compound  symmetry  functional  result
Li3Pt2Si  I41/amd, no. 141  DFT-r2SCAN  field gradient Vzz (Pt) 24.9 ×10²¹ V/m²; field gradient's asymmetry (Pt) 0.37
IrTi4W  P-3m1, no. 164  DFT-r2SCAN  field gradient Vzz (W) -5.59 ×10²¹ V/m²; field gradient Vzz (Ir) -6.13 ×10²¹ V/m²; field gradient's asymmetry (Ir) 0.00; quadrupole coupling size (Ir) 121 MHz; highest NQR line (Ir) 60.5 MHz
B2DyIr2  Fddd, no. 70  DFT-r2SCAN  field gradient Vzz (Ir) 25.0 ×10²¹ V/m²; field gradient's asymmetry (Ir) 0.04; quadrupole coupling size (Ir) 492 MHz; highest NQR line (Ir) 246 MHz
CaGa4Ir2Rh  R-3m, no. 166  DFT-r2SCAN  field gradient Vzz (Ir) 1.26 ×10²¹ V/m²; field gradient's asymmetry (Ir) 0.00
F8GaHgNa2  Cmmm, no. 65  DFT-r2SCAN  field gradient Vzz (Hg) -5.47 ×10²¹ V/m²; field gradient's asymmetry (Hg) 0.45
AuIrZn2  P4/mmm, no. 123  DFT-r2SCAN  field gradient Vzz (Au) -20.2 ×10²¹ V/m²; field gradient's asymmetry (Au) 0.00; quadrupole coupling size (Au) 268 MHz; highest NQR line (Au) 134 MHz
HfIrTi2  Immm, no. 71  DFT-r2SCAN  field gradient Vzz (Hf) -9.95 ×10²¹ V/m²; field gradient's asymmetry (Hf) 0.19; quadrupole coupling size (Hf) 811 MHz; highest NQR line (Hf) 173 MHz
Sr3Pt2Si4  C2/m  DFT-r2SCAN  field gradient Vzz (Pt) -28.5 ×10²¹ V/m²; field gradient's asymmetry (Pt) 0.72
PtSbSc2  Amm2, no. 38  DFT-r2SCAN  field gradient Vzz (Pt) -4.34 ×10²¹ V/m²; field gradient's asymmetry (Pt) 0.49
Ag4AuPd5  P4/mmm, no. 123  DFT-r2SCAN  field gradient Vzz (Au) -1.05 ×10²¹ V/m²; field gradient's asymmetry (Au) 0.00; quadrupole coupling size (Au) 13.9 MHz; highest NQR line (Au) 6.93 MHz
AuRh3Zr4  Imm2, no. 44  DFT-r2SCAN  field gradient Vzz (Au) 25.4 ×10²¹ V/m²; field gradient's asymmetry (Au) 0.02; quadrupole coupling size (Au) 335 MHz; highest NQR line (Au) 168 MHz
CoHfIr  Imma, no. 74  DFT-r2SCAN  field gradient Vzz (Hf) -2.36 ×10²¹ V/m²; field gradient's asymmetry (Hf) 0.35; quadrupole coupling size (Hf) 192 MHz; highest NQR line (Hf) 40.6 MHz; field gradient's asymmetry (Co) 0.13
Pd2PtSn4  R-3m, no. 166  DFT-r2SCAN  field gradient Vzz (Pt) -17.0 ×10²¹ V/m²; field gradient's asymmetry (Pt) 0.00
PtRhW  I4mm, no. 107  DFT-r2SCAN  field gradient Vzz (W) 1.50 ×10²¹ V/m²; field gradient Vzz (Pt) 5.93 ×10²¹ V/m²; field gradient's asymmetry (Pt) 0.00
IrS4  P21/c  r2SCAN+rVV10  field gradient Vzz (Ir) -11.5 ×10²¹ V/m²; field gradient's asymmetry (Ir) 0.70; quadrupole coupling size (Ir) 227 MHz; highest NQR line (Ir) 123 MHz
GdPtSn  Pnma, no. 62  DFT-r2SCAN  field gradient Vzz (Pt) 10.2 ×10²¹ V/m²; field gradient's asymmetry (Pt) 0.55
Ti2AuIn  Pmmn  DFT-r2SCAN  field gradient Vzz (Au) -8.35 ×10²¹ V/m²; field gradient's asymmetry (Au) 0.83
IrMnO6Sc  P-31c, no. 163  r2SCAN+U  field gradient Vzz (Ir) 10.8 ×10²¹ V/m²; field gradient's asymmetry (Ir) 0.00; quadrupole coupling size (Ir) 214 MHz; highest NQR line (Ir) 107 MHz
Ge3IrLa  I4mm, no. 107  DFT-r2SCAN  field gradient Vzz (Ir) -10.9 ×10²¹ V/m²; field gradient's asymmetry (Ir) 0.00
pyrochlore Hg2O7Os2  -  DFT-r2SCAN  field gradient Vzz (Hg) -25.9 ×10²¹ V/m²; field gradient's asymmetry (Hg) 0.07; quadrupole coupling size (Hg) 242 MHz; highest NQR line (Hg) 121 MHz; field gradient Vzz (Os) -5.03 ×10²¹ V/m²; field gradient's asymmetry (Os) 0.52
Al7Au3Ho  R-3c, no. 167  DFT-r2SCAN  field gradient Vzz (Au) -6.02 ×10²¹ V/m²; field gradient's asymmetry (Au) 0.85; quadrupole coupling size (Au) 79.7 MHz; highest NQR line (Au) 44.4 MHz
Al2Fe2HfIr2Ti  P-4m2, no. 115  DFT-r2SCAN  field gradient Vzz (Ir) 0.74 ×10²¹ V/m²; field gradient's asymmetry (Ir) 0.45
Ag5Au2Pd2  P-1, no. 2  DFT-r2SCAN  field gradient Vzz (Au) 3.28 ×10²¹ V/m²; field gradient's asymmetry (Au) 0.44
AuMo5Ta6  Immm, no. 71  DFT-r2SCAN  field gradient Vzz (Au) 3.66 ×10²¹ V/m²; field gradient's asymmetry (Au) 0.10; quadrupole coupling size (Au) 48.5 MHz; highest NQR line (Au) 24.3 MHz